We ran transition-state theory on rev-vdW-DF2//r²SCAN+rVV10 on the reaction O-H* + HfCp(OMe)3 → O-Hf(C5H5)(OMe)2* + MeOH (HfCp(OMe)3 = (cyclopentadienyl)trimethoxohafnium) on amorphous TiO2 with 4.1 OH per nm² (1.46 nm² cell, gas at 10 Pa) (remark: this method missed its lab check on sticking probabilities; one patch of a glass that a learned potential made; with estimated vibrations) and found that its Arrhenius parameter E_a for the rate constant from the adsorbed state at 250 °C is 0.25 eV, its log10 of the rate constant from the adsorbed state in s⁻¹ at 250 °C is 10.3, its base-10 logarithm of the reverse rate coefficient in s⁻¹ at 250 °C is 8.3 and its log10 of the reactive uptake coefficient at 250 °C is 0.0.